{"formula": "hydroxylated (1̄11) surface of monoclinic HfO₂ with 2.3 terminal and 2.3 bridging OH groups per nm²", "case": "Hf atom (in C9H21HfO3; bonded to 3 O, and to 2 O of the surface) of the adsorbed product of the step O-H* + Hf(OiPr)4 → O-Hf(OiPr)3* + iPrOH, coverage 0.76 per nm²", "xc": "PBEsol ΔSCF on r2SCAN+rVV10 geometries", "remark": "its lab check passed, but had no case like this; its calibration, in a metal, may not carry over; the product may have lower forms; less sure for a transition metal in a compound", "core-level Hf 4f7/2 binding energy (from the vacuum level of the adsorbate-free surface, calibrated to one measured line) [eV]": 20.91}
{"formula": "(101)-oriented α-cristobalite SiO₂ with a single-silanol surface concentration of 4.9 × 10¹⁴ cm⁻²", "case": "Hf atom (in C7H19HfN2O; bonded to O and 2 N, and to 2 O of the surface) of the adsorbed product of the step O-Hf(NEtMe)3* + MeOH → O-Hf(NEtMe)2(OMe)* + HNEtMe (earlier: Hf(NEtMe)4 binds at O-H and loses NEtMe as HNEtMe), coverage 0.61 per nm²", "xc": "r2SCAN ΔSCF on r2SCAN+rVV10 geometries", "remark": "its lab check passed, but had no case like this; its calibration, in a metal, may not carry over; the product may have lower forms; less sure for a transition metal in a compound", "core-level Hf 4f7/2 binding energy (from the vacuum level of the adsorbate-free surface, calibrated to one measured line) [eV]": 21.06}